Within PBEsol on HSE06 geometries, the N–Y complex (Nᵢ–Y_Al) in wurtzite AlN in P6₃mc, No. 186 (charge 0, spin 1/2, about Cs symmetry, nucleus: N with 1 N at 1.34 Å, 2 Al at 1.79 to 1.91 Å and 1 Y at 2.29 Å, part of the defect and with the most spin, mean of 2 alike) is found to have an a_iso(¹⁴N) of 7.47 MHz, a ¹⁴N dipolar HFCC A_dip (A∥ = A_iso + 2A_dip) of 18.8 MHz, a quadrupolar coupling constant CQ for nitrogen-14 of -3.88 MHz and a ∫(ρ↑ − ρ↓) dV over the atom's Voronoi cell of 0.363 electrons.